First-principles data

At the TASK level, interstitial-type O defect near the boundary of non-crystalline HfO2 on non-crystalline InGa3Zn2O8 (site in a-HfO2 at 0.7 Å from interface no. 1, bound to 1 O in the +2 state and to 2 Hf plus 2 Zn in the -2 state) (remark: one site in one model; includes a wider rearrangement of the stack; not converged with the cell's size; the same calculation in HSE06 missed its lab check) shows an effective correlation energy U (negative for negative-U behavior), charge state -1 of -0.58 eV.
At the DFT (r2SCAN) level, an O atom (bonded to 3 In and 1 Zn; 3.07 Å from the defect) at an O vacancy holding two H (charge 0; as two H on metals; the missing O was bonded to 3 In; nearest metals In at 1.9 Å, In at 2.1 Å, In at 2.3 Å, In at 3.1 Å and Ga at 3.4 Å) in amorphous oxide with a metal composition of In:Ga:Zn = 2:1:1 (remark: not checked against measurements; a learned potential made the glass; with the core hole its sign may differ) shows an initial-state O 1s binding energy relative to the average for oxygen in the defect-free film of -0.36 eV and an O 1s binding energy shift without final-state effects, relative to the same atom in the absence of the defect of -0.19 eV.
At the CCSD(T)//ωB97X-D3(BJ) level, the gas-phase dissociative electron attachment e⁻ + VCl3(NMe2) → VCl2(NMe2) + Cl⁻ (remark: not checked against measurements; some of this molecule's thresholds have a large triples correction; spin-contaminated) shows a thermochemical threshold E_th(0 K) of 0.01 eV.
At the r²SCAN+rVV10//rev-vdW-DF2 level, CH3CHCH2* → CH3CHCH* + H* on Al/Cu-terminated θ-CuAl2(101) (remark: the same calculation in rev-vdW-DF2 missed its lab check) shows an activation energy from the adsorbed reactant of 0.87 eV and a transition-state energy referenced to the vapour-phase reactant of 0.38 eV.